Simulation summary

[SevenNet-l3i5 (machine-learned potential)] HfNb2V3N6 (P3m1), neutral Hf vacancy, 48-atom cell, from the pure elements: E_form = 1.99 eV